| crystal | symmetry | case | functional | remark | surface energy [J/m²] |
|---|---|---|---|---|---|
| Sc4FeRh3(1 0 0) slab | I4/mmm | 6.7 Å thin film | PBEsol | - | 2.0 |
| Ta2VMo3(1 0 1) slab | P4/mmm | 9.0 Å thin film | r2SCAN | - | 3.2 |
| SnTaNbO6(0 1 0) slab | Cm | 3.8 Å thin film | r2SCAN | - | 0.5 |
| CaPdAgSi2(1 0 0) slab | I-4m2 | 6.3 Å thin film | HSE06 | doubtful: it includes the strain energy of another functional's geometry | 1.1 |
| TaNbWRu | F-43m | (110) surface, 4.5 Å film | HSE06 | doubtful: it includes the strain energy of another functional's geometry | 3.0 |
| SrPdIn(10-10) slab | P-62m | 6.5 Å thin film | PET-MAD-S 1.6 (machine-learned potential) | - | 0.8 |
| RuPdGa2(1 1 0) slab | Fm-3m | 8.5 Å thin film | LDA | doubtful: it includes the strain energy of another functional's geometry | 1.5 |
| TiIr | Cmcm | (010) surface, 8.2 Å film | r2SCAN | doubtful: the cells may differ in a second way, such as a distortion that only some of them made, so their differences needn't come from the stated change | 2.5 |
| Mg4Sc3Ag(1 1 0) slab | P4/mmm | 7.4 Å thin film | SevenNet-l3i5 (machine-learned potential) | - | 0.8 |
| Pt6Ni5Al | C2/m | (100) surface, 12.9 Å film | PET-OMat-S (machine-learned potential) | - | 1.6 |
| V4Pd(0 1 0) slab | Fmmm | 4.2 Å thin film | r2SCAN+D3(BJ)-ATM | - | 2.6 |
| NbPd8(1 0 0) slab | I4/mmm | 4.1 Å thin film | r2SCAN+D3(BJ)-ATM | doubtful: it includes the strain energy of another functional's geometry | 2.2 |
| full-Heusler HfNi2Sn(1 1 0) slab | - | 4.4 Å thin film | PBEsol | - | 1.7 |
| CaNbBi2O8(1 0 0) slab | Cmmm | 10.4 Å thin film | SevenNet-0 (machine-learned potential) | - | 0.5 |
| MgRh2Si | Cmcm | (001) surface, 7.0 Å film | HISS | doubtful: it includes the strain energy of another functional's geometry | 1.9 |
| Ti4C2O(0 0 1) slab | C2/m | 4.6 Å thin film | r2SCAN+D3(BJ) | - | 2.6 |
| ZrRh3Ge2(10-10) slab | P6_3/mmc | 3.7 Å thin film | MACE-MPA-0 (machine-learned potential) | - | 1.6 |
| purple plague (AuAl2) | Fm-3m | (311) surface, 9.1 Å film | PBEsol | - | 1.6 |
| NaAg2TlSe2(11-20) slab | P-3m1 | 4.5 Å thin film | PBEsol | - | 0.4 |
| B4PAs2Sb | R3m | (11-20) surface, 5.1 Å film | r2SCAN+rVV10 | - | 1.6 |
| Zr2NiCu | P21/m | (010) surface, 6.2 Å film | PBEsol | - | 2.0 |
| BaRh2Sb(10-10) slab | R-3m | 6.5 Å thin film | MACE-MPA-0 (machine-learned potential) | - | 1.0 |
| TlNbOF4 | C2 | (100) surface, 9.3 Å film | PBEsol | - | 0.1 |
| Cd4HgS4Se | R3m | (11-20) surface, 6.2 Å film | PBEsol | - | 0.4 |